DFT results

Calculations on InSnBr3 (R3c) with r²SCAN+rVV10 yield a formation energy of -0.76 eV per atom.
Calculations on orthorhombic ordered Ba0.5Sr0.5TiO3 (Pmm2) with r²SCAN+rVV10 yield a formation energy of -3.50 eV per atom.
Calculations on monoclinic sodium vanadium sulfide (NaV2S4) (C2/m) with DFT (PBEsol) yield a formation energy of -1.06 eV per atom.
With r²SCAN+rVV10, we obtain for tetragonal sodium strontium antimonide (NaSrSb) (P4/nmm) a formation energy of -1.00 eV per atom.
Calculations on hexagonal lanthanum rhodium silicide (LaRh6Si4) (P-6m2) with DFT (r2SCAN) yield a formation energy of -1.03 eV per atom.
With DFT (r2SCAN), we obtain for hexagonal zirconium indium nitride (Zr2InN) (P6_3/mmc) a formation energy of -1.23 eV per atom.
Calculations on cubic titanium iron antimonide (TiFeSb) (F-43m) with DFT (r2SCAN) yield a formation energy of -0.36 eV per atom.
Calculations on hexagonal ordered Na0.5Li1.5Ge (P6_3/mmc) with DFT (r2SCAN) yield a formation energy of -0.29 eV per atom.
Calculations on trigonal BaAlGeH (P3m1) with r²SCAN+rVV10 yield a formation energy of -0.66 eV per atom.
Calculations on rhombohedral LuCu3(BO3)2 (R-3) with DFT (r2SCAN) yield a formation energy of -1.97 eV per atom.
Calculations on monoclinic BaP2O5F2 (C2) with DFT (r2SCAN) yield a formation energy of -2.82 eV per atom.
Calculations on monoclinic AgPH2Se2 (C2/m) with rev-vdW-DF2 yield a formation energy of -0.03 eV per atom.
Calculations on LuYIr2 (Fm-3m) with DFT (PBE) yield a formation energy of -0.83 eV per atom.
With DFT (r2SCAN), we obtain for Pd2BeAl (P4/mmm) a formation energy of -0.70 eV per atom.
With DFT (r2SCAN), we obtain for orthorhombic titanium molybdenum hydride (TiMoH3) (Cmme) a formation energy of -0.21 eV per atom.
With DFT (r2SCAN), we obtain for cubic yttrium lead nitride (Y3PbN) (Pm-3m) a formation energy of -1.12 eV per atom.
With r²SCAN+D4, we obtain for monoclinic Sb(TeO3)F (P2_1) a formation energy of -1.52 eV per atom.
Calculations on tetragonal lithium palladium phosphide (Li2PdP2) (I4_1/amd) with DFT (PBEsol) yield a formation energy of -0.54 eV per atom.
Calculations on tetragonal KSbF6 (P4_2/mcm) with r²SCAN+rVV10 yield a formation energy of -2.80 eV per atom.
Calculations on rhombohedral Sr2NH (R-3m) with DFT (r2SCAN) yield a formation energy of -0.77 eV per atom.
With r²SCAN+rVV10, we obtain for trigonal (H3O)2SnCl6 (P321) a formation energy of -1.03 eV per atom.
With HSE06+D3, we obtain for orthorhombic sodium cadmium phosphide (NaCdP) (Pnma) a formation energy of -0.44 eV per atom.
Calculations on tetragonal LiBaAuBiAs (P4/nmm) with DFT (r2SCAN) yield a formation energy of -0.82 eV per atom.
Calculations on C15 YFe2 (Fd-3m) with DFT (PBE) yield a formation energy of -0.07 eV per atom.
Calculations on tetragonal potassium nickel telluride (KNi2Te2) (I4/mmm) with DFT (r2SCAN) yield a formation energy of -0.47 eV per atom.
With r²SCAN+rVV10, we obtain for SnBrCl (Pnma) a formation energy of -1.04 eV per atom.
With DFT (r2SCAN), we obtain for cubic NaCaBO3 (P2_13) a formation energy of -2.71 eV per atom.
Calculations on tetragonal thorium iridium silicide (ThIrSi) (I4_1md) with r²SCAN+rVV10 yield a formation energy of -1.07 eV per atom.
Calculations on Bi3O2SCl3 (Pm) with r²SCAN+rVV10 yield a formation energy of -1.23 eV per atom.
Calculations on orthorhombic InS (Pnnm) with rev-vdW-DF2 yield a formation energy of -0.56 eV per atom. Experiment gives it a formation enthalpy of -138.1 kJ/mol, or -0.7157 eV/atom (298.15 K).
Calculations on orthorhombic Y2GeTe7 (Cmm2) with r²SCAN+D4 yield a formation energy of -0.83 eV per atom.
With DFT (PBEsol), we obtain for tetragonal lutetium scandium antimonide (Lu3ScSb2) (P-4m2) a formation energy of -0.79 eV per atom.